First-principles data

With BEEF-vdW, we obtain for a neutral Se vacancy in rock-salt PbSe (Fm-3m) (32-atom cell) (remark: doubtful) a total spin magnetic moment of the cell of 0.155 μB and a maximum local spin moment of 0.007 μB.
With r2SCAN+D3(BJ), we obtain for P substituting for O in Ba2ZrSnO6 (Fm-3m) (1 in 24) a total spin magnetic moment of the cell of 1 μB and a maximum local spin moment of 0.408 μB.
With r2SCAN+D3(BJ)-ATM, we obtain for gold incorporated on the mercury sublattice in orthorhombic mercury oxide (substitution level 1/16) a total spin magnetic moment of the cell of 1 μB and a maximum local spin moment of 0.368 μB.
With r²SCAN, we obtain for Ni substituting for Mo in scheelite-type CaMoO4 (I41/a) (1 in 4) a total spin magnetic moment of the cell of 4 μB and a maximum local spin moment of 1.359 μB.